crystal	symmetry	method	volume per atom [A^3/atom]
rhombohedral In$_3$Al$_2$PAs$_4$	R3m, No. 160	DFT-HSE06	26